First-principles data

InTi$_{2}$O [P6$_{3}$/mmc, no. 194] / DFT (PBEsol) / E$_{form}$ -1.42 eV per atom
B2S2Te9 [C2] / SevenNet-l3i5 (machine-learned potential) (remark: doubtful: it includes the strain energy of another functional's geometry) / E$_{form}$ 0.18 eV per atom
NiRuSrO$_{6}$ [P312, no. 149] / SCAN+rVV10 / E$_{form}$ -1.59 eV per atom
SnSiSe$_{4}$ [I$\bar{4}$, no. 82] / DFT (PBEsol) / E$_{form}$ -0.35 eV per atom
W$_{2}$SiGe [P2/m, no. 10] / optB88-vdW (remark: doubtful: it includes the strain energy of another functional's geometry) / E$_{form}$ 0.43 eV per atom
Ti2GaO [R3m] / r2SCAN+D3(BJ)-ATM / E$_{form}$ -1.62 eV per atom
InMg$_{5}$Si [P4/mmm, no. 123] / r2SCAN+D3(BJ) / E$_{form}$ -0.06 eV per atom
CsCl-type AlPd / OFR2 / E$_{form}$ -0.86 eV per atom [experimental value: AlPd (phase not stated): formation enthalpy = -180 kJ/mol]
ZrLa$_{2}$SrO$_{6}$ [R3, no. 146] / WC / E$_{form}$ -3.54 eV per atom
MnNi3Ga2 [P-3m1] / r2SCAN+rVV10 / E$_{form}$ -0.39 eV per atom
CuC$_{2}$N$_{2}$S$_{2}$ [P$\bar{1}$, no. 2] / r2SCAN+rVV10 / E$_{form}$ 0.18 eV per atom
AgSc$_{5}$Se$_{8}$ [F$\bar{4}$3m, no. 216] / DFT (PBEsol) / E$_{form}$ -1.49 eV per atom
Ta$_{3}$Si [I4/mmm, no. 139] / HSE06 hybrid DFT (remark: doubtful: it includes the strain energy of another functional's geometry) / E$_{form}$ -0.14 eV per atom [experimental value: Ta3Si (P42/n): formation enthalpy = -154 kJ/mol (298 K)]
Mo$_{3}$NbCN [Imm2, no. 44] / rev-vdW-DF2 (remark: doubtful: it includes the strain energy of another functional's geometry) / E$_{form}$ -0.42 eV per atom
Cu2GaAlO4 [Pmma] / r2SCAN meta-GGA / E$_{form}$ -1.89 eV per atom
Cu$_{2}$AgMo [Pmm2, no. 25] / PET-OMAD-S (machine-learned potential) / E$_{form}$ 0.40 eV per atom
Al$_{3}$AgY$_{3}$Ge$_{2}$ [P$\bar{6}$2m, no. 189] / DFT (PBEsol) / E$_{form}$ -0.69 eV per atom
GdHBr$_{2}$ [P6$_{3}$/mmc, no. 194] / HSE06+D3(BJ) / E$_{form}$ -1.87 eV per atom
Au$_{2}$Cs$_{3}$Cl [Immm, no. 71] / HSE06 hybrid DFT / E$_{form}$ -0.86 eV per atom
CuInSTe [I212121] / optPBE-vdW / E$_{form}$ -0.38 eV per atom
GeSnO$_{4}$ [P2$_{1}$/c, no. 14] / rev-vdW-DF2 (remark: doubtful: it includes the strain energy of another functional's geometry) / E$_{form}$ -1.79 eV per atom
Sc2RhNi [P4/mmm] / MS-PBEl / E$_{form}$ -0.74 eV per atom
Cu4InAu3Sn4 [I-42m] / SevenNet-0 (machine-learned potential) / E$_{form}$ -0.03 eV per atom
Ga$_{3}$PdLa [I4mm, no. 107] / r2SCAN meta-GGA / E$_{form}$ -0.80 eV per atom
CdSrOTe [Cmc2$_{1}$, no. 36] / MS2 (remark: doubtful: it includes the strain energy of another functional's geometry) / E$_{form}$ -1.55 eV per atom
KAlO$_{2}$ (potassium aluminate) [P$\bar{3}$m1, no. 164] / DFT-LDA / E$_{form}$ -2.81 eV per atom [experimental value: KAlO2 (Pbca): formation enthalpy = -1141 kJ/mol (298 K)]
Al$_{3}$IrLa [I4mm, no. 107] / HSE06 hybrid DFT / E$_{form}$ -0.79 eV per atom
Li2BaSrP2 [P-3m1] / rSCAN (remark: doubtful: it includes the strain energy of another functional's geometry) / E$_{form}$ -1.11 eV per atom
VRu3 [Pm-3m] / RPA@PBEsol (remark: doubtful: it includes the strain energy of another functional's geometry) / E$_{form}$ -0.08 eV per atom
NiRuMo$_{2}$ [Cmmm, no. 65] / DFT-LDA / E$_{form}$ 0.01 eV per atom
Ru$_{3}$ZrO$_{8}$ [Immm, no. 71] / r2SCAN meta-GGA / E$_{form}$ -1.71 eV per atom
InB$_{3}$N$_{4}$ [Cm, no. 8] / DFT (PBEsol) / E$_{form}$ -0.68 eV per atom